Within DFT (r2SCAN), an O atom (bonded to 2 In and 2 Zn; 3.52 Å from the defect) at interstitial H (charge -1; as a hydroxyl; nearest metals Zn at 2.5 Å, Ga at 2.6 Å, Zn at 2.6 Å, Ga at 2.8 Å and In at 2.8 Å) in amorphous InGaZnO4 generated with a cooling rate of 270 K/ps (remark: such values missed their lab check; a learned potential made the glass; it may ionize in a larger cell; metals trap two of the electrons, and in HSE06 such forms are almost never as stable as charge +1) is found to have a quadrupole coupling C_Q of ¹⁷O of 2.08 MHz and a field-gradient asymmetry η of 0.51.